DFT results

Within DFT (r2SCAN), Mg₃Al₂P₄ (C2/c, monoclinic) is found to have a mean distance from the Mg site to its first shell of neighbours of 2.996 Å.
Within hybrid DFT (HSE06), Mg₃MoO₆ (C2/m, monoclinic) is found to have a mean distance from the Mg site to its first shell of neighbours of 2.094 Å.